cubic Laves phase HfZn<sub>2</sub> by r2SCAN meta-GGA -> spin moment of hafnium 0.61 μ_B